Crystal; Case; Theory; Remark; Result
missing O atom near the interface of an Al2O3 film on GaN(0001); amorphous Al2O3 side of interface 1, 0.8 Å in, GaN Ga face (0001), bonded to 2 Al + 1 Ga; HSE06; "one site in one model; a metastable level; a lower structure may be missing; this method missed its lab check; includes rebonding"; "vertical charge transition level above the GaN VBM (charge +1 → +2) 0.67 eV; relaxation energy after the vertical transition from charge +1 to +2 1.60 eV; configuration coordinate displacement ΔQ for the +2/+1 transition 13.3 amu^½ Å"
manganese atom replacing molybdenum next to a missing tellurium atom in a free-standing 2H-MoTe2 monolayer; -; HSE06; -; "maximum stable defect charge q_max 1 e; smallest stable q (signed) -1 e"
diamond (carbon); Mo at an interstitial site (Mo_{i}), defect conc. 1E20/cm³, charge 0; HSE06 (partly with r²SCAN force constants) + T-matrix and Boltzmann transport; "the same calculation in r2SCAN missed its lab check; from a small supercell, whose images affect the defect strongly"; "lattice thermal conductivity (T = 300 K, boundary mean free path Λ_b = 20 nm) 57.8 W/mK; lattice thermal conductivity (T = 300 K, boundary mean free path Λ_b = 100 nm) 139 W/mK; lattice thermal conductivity (T = 300 K, boundary mean free path Λ_b = 1000 nm) 237 W/mK"
Ge⁺ production in the gas phase through e⁻ + GeBr → Ge⁺ + Br + 2e⁻; -; CCSD(T)//ωB97X-D3(BJ); not checked against measurements; 0 K thermochemical threshold energy 11.21 eV